We ran r²SCAN on AgIr3O9 [P2_1/m] and found that its calculated band gap with spin-orbit coupling is 0.00 eV.